Q: What does rev-vdW-DF2 give for In3TiSn2N2 in P3m1?
A: The density of states within about 0.2 eV of the Fermi level is 0.429 states/eV per atom.

Task: estimate the PBEsol result for AlPS2 in P2/c.
Answer: density of states within about 0.2 eV of the Fermi level 0.210 states/eV per atom

Task: estimate the LDA result for CoNiAl3 in Imm2.
Answer: density of states within about 0.2 eV of the Fermi level 0.623 states/eV per atom

Q: What does HSE06 give for IrMn3Ag2 in Pm (-3% biaxial strain in the (001) plane)?
A: The density of states within about 0.2 eV of the Fermi level is 0.391 states/eV per atom, the spin polarisation near the Fermi level is -16.49 % and the largest spin moment on one atom is 4.515 μB.

Q: What does vdW-DF give for Y5As4Te in Immm (on the lattice of Sc5As4Te)?
A: The density of states within about 0.2 eV of the Fermi level is 0.161 states/eV per atom.

Task: estimate the PBEsol result for In2Ga2AsSb3 in R-3m (remark: doubtful).
Answer: density of states within about 0.2 eV of the Fermi level 0.567 states/eV per atom

Task: estimate the HSE06 result for W2VCo2Si4 in P3m1.
Answer: density of states within about 0.2 eV of the Fermi level 0.170 states/eV per atom

Q: What does r2SCAN+SOC give for PtZrMoSe6 in P3m1?
A: The density of states within about 0.2 eV of the Fermi level is 0.216 states/eV per atom.

Q: What does vdW-DF give for Mg2PdO3 in Immm?
A: The density of states within about 0.2 eV of the Fermi level is 0.692 states/eV per atom.

Q: What does LDA give for CdPd2Ag in Fm-3m?
A: The density of states within about 0.2 eV of the Fermi level is 0.242 states/eV per atom and the mean Fermi velocity is 8.514 10⁵ m/s.

Q: What does r2SCAN give for TiIr2Ni in I-4m2?
A: The density of states within about 0.2 eV of the Fermi level is 0.967 states/eV per atom and the mean Fermi velocity is 2.499 10⁵ m/s.

Task: estimate the PBEsol result for Co2NiCu3Sn2 in Pm.
Answer: density of states within about 0.2 eV of the Fermi level 0.756 states/eV per atom, spin polarisation near the Fermi level -36.88 % and largest spin moment on one atom 1.011 μB

Task: estimate the HSE06 result for dizirconium carbide (Zr2C) in P-3m1.
Answer: density of states within about 0.2 eV of the Fermi level 0.415 states/eV per atom and mean Fermi velocity 4.225 10⁵ m/s

Q: What does PBEsol give for VSTe in P2/m?
A: The density of states within about 0.2 eV of the Fermi level is 0.594 states/eV per atom, the spin polarisation near the Fermi level is -2.33 % and the largest spin moment on one atom is 1.055 μB.

Q: What does BEEF-vdW give for rhombohedral bismuth (+1.5% shear, axes [1-100] and [11-20]) (remark: doubtful: the k-mesh, or the interpolation on it, may be too coarse)?
A: The density of states within about 0.2 eV of the Fermi level is 0.112 states/eV per atom.

Task: estimate the r2SCAN-L result for A15 trichromium silicide ((001) biaxial strain, ε = +2%).
Answer: density of states within about 0.2 eV of the Fermi level 0.718 states/eV per atom, energy relative to the unstrained cell 14.99 meV/atom and mean in-plane stress, positive in tension 10.34 GPa

Q: What does PBEsol give for Hf2GaC in R3m (at 6 GPa) (remark: doubtful: the average over energy may be far from the value at the Fermi level itself, and can even change the other way)?
A: The density of states within about 0.2 eV of the Fermi level is 0.279 states/eV per atom.

Q: What does TM give for ZrRuCoAl in F-43m?
A: The density of states within about 0.2 eV of the Fermi level is 0.105 states/eV per atom.

Task: estimate the AM05 result for IrPtNi2Al4 in I4mm (-1.5% uniaxial strain parallel to [110]).
Answer: density of states within about 0.2 eV of the Fermi level 0.438 states/eV per atom

Q: What does HSE06 give for W4Ag in I4/m?
A: The density of states within about 0.2 eV of the Fermi level is 0.555 states/eV per atom, the shear modulus (Hill average) is 81.60 GPa, the Young's modulus (Hill average) is 222.3 GPa, the elastic constant C11 is 382.6 GPa, the elastic constant C12 is 177.7 GPa and the elastic constant C13 is 226.8 GPa.

Q: What does HSE06 give for AuTl in Pnma?
A: The density of states within about 0.2 eV of the Fermi level is 0.315 states/eV per atom, the shear modulus (Hill average) is 7.01 GPa, the Young's modulus (Hill average) is 19.96 GPa, the Poisson's ratio (Hill average) is 0.424, the longitudinal speed of sound in a polycrystal is 1.970 km/s and the transverse speed of sound in a polycrystal is 0.715 km/s.

Task: estimate the r2SCAN+rVV10 result for TiCr2S6 in C2/m (uniaxial ε_[010] = +1.5%, ε⊥ = 0).
Answer: density of states within about 0.2 eV of the Fermi level 0.407 states/eV per atom, spin polarisation near the Fermi level 51.18 %, largest spin moment on one atom 2.553 μB, energy relative to the unstrained cell 1.623 meV/atom and uniaxial stress, positive in tension 1.918 GPa

Task: estimate the MS2 result for RuCuAl4 in P4/mmm (+0.75% biaxial strain in the (001) plane).
Answer: density of states within about 0.2 eV of the Fermi level 0.446 states/eV per atom

Task: estimate the HSE06 result for Cu2NiSn in P4/mmm (-3% uniaxial strain along [110]).
Answer: density of states within about 0.2 eV of the Fermi level 0.291 states/eV per atom, mean Fermi velocity 10.19 10⁵ m/s and uniaxial stress, positive in tension -6.944 GPa

Task: estimate the MS1 result for ZrPo in P63/mmc (+1% uniaxial strain parallel to [1-100]).
Answer: density of states within about 0.2 eV of the Fermi level 0.309 states/eV per atom, energy relative to the unstrained cell 0.594 meV/atom and uniaxial stress, positive in tension 0.835 GPa

Q: What does LDA (VWN) give for Ti2WCu6 in P6/mmm (external pressure of 4.5 GPa)?
A: The density of states within about 0.2 eV of the Fermi level is 0.358 states/eV per atom.

Q: What does MS-PBEl give for W2Mo2Ni in P1?
A: The density of states within about 0.2 eV of the Fermi level is 0.927 states/eV per atom.

Task: estimate the PBEsol result for FeCo2PtNi4 in Pmmm.
Answer: density of states within about 0.2 eV of the Fermi level 1.089 states/eV per atom, spin polarisation near the Fermi level -63.35 %, shear modulus (Hill average) 109.6 GPa, Young's modulus (Hill average) 284.0 GPa, largest spin moment on one atom 2.696 μB and Poisson's ratio (Hill average) 0.295

Q: What does vdW-DF3-opt2 give for SrAsF in Cmcm (in the BaAsF lattice) (remark: doubtful: the k-mesh, or the interpolation on it, may be too coarse)?
A: The density of states within about 0.2 eV of the Fermi level is 0.166 states/eV per atom.

Task: estimate the WC result for PdPt2AgO6 in Cmmm (+2.4% biaxial strain in the (001) plane, other dimensions held).
Answer: density of states within about 0.2 eV of the Fermi level 0.399 states/eV per atom

Q: What does r2SCAN give for HfFeAuSi2 in I-4m2?
A: The density of states within about 0.2 eV of the Fermi level is 0.510 states/eV per atom, the shear modulus (Hill average) is 77.70 GPa, the Young's modulus (Hill average) is 204.7 GPa, the elastic constant C11 is 271.7 GPa, the elastic constant C12 is 148.4 GPa and the elastic constant C13 is 127.9 GPa.

Task: estimate the optB88-vdW result for 2H-niobium disulfide in P63/mmc (+1% uniaxial strain parallel to [11-20]).
Answer: density of states within about 0.2 eV of the Fermi level 0.953 states/eV per atom, energy relative to the unstrained cell 0.900 meV/atom and uniaxial stress, positive in tension 1.464 GPa